Formula & Symmetry & Theory & Calculated minimum direct band gap (G0W0+SOC) [eV] & Calculated Eg,dir − Eg (G0W0+SOC) [eV] \\
\hline
beryllium bromide & No. 57 & G0W0@r2SCAN (with r2SCAN's spin-orbit coupling added) & 7.30 & 0.09 \\
beryllium silicon nitride & No. 155 & G0W0@r2SCAN & 5.76 & 0.00 \\
BN & Pbam & G0W0@r2SCAN & 8.75 & 1.35 \\
ZrSe2S & No. 11 & G0W0@r2SCAN (with r2SCAN's spin-orbit coupling added) & 1.54 & 0.07 \\
LiSc4AlSe8 & No. 216 & G0W0@r2SCAN (with r2SCAN's spin-orbit coupling added) & 1.95 & 0.00 \\
LiSi2N3 & No. 36 & G0W0@r2SCAN & 7.90 & 0.46 \\
KSrSb & No. 129 & G0W0@r2SCAN (with r2SCAN's spin-orbit coupling added) & 2.24 & 0.03 \\
ZnSc2S4 & Imma & G0W0@r2SCAN (with r2SCAN's spin-orbit coupling added) & 1.91 & 0.00 \\
bismuth selenide & No. 11 & G0W0@r2SCAN (with r2SCAN's spin-orbit coupling added) & 0.92 & 0.10 \\
yttrium scandium aluminum garnet & No. 230 & G0W0@r2SCAN (with r2SCAN's spin-orbit coupling added) & 7.05 & 0.00 \\
Cd3SeS2 & No. 9 & G0W0@r2SCAN (with r2SCAN's spin-orbit coupling added) & 2.04 & 0.00 \\
BaBiVO5 & No. 8 & G0W0@r2SCAN (with r2SCAN's spin-orbit coupling added) & 4.31 & 0.10 \\
Sb2Se2S & No. 62 & G0W0@r2SCAN (with r2SCAN's spin-orbit coupling added) & 1.56 & 0.05 \\
rhombohedral perovskite BiAlO3 & - & G0W0@r2SCAN (with r2SCAN's spin-orbit coupling added) & 4.02 & 0.06 \\
BeBrCl & No. 36 & G0W0@r2SCAN (with r2SCAN's spin-orbit coupling added) & 8.47 & 0.00 \\
ordered InSe0.5S0.5 & No. 156 & G0W0@r2SCAN (with r2SCAN's spin-orbit coupling added) & 2.20 & 0.80 \\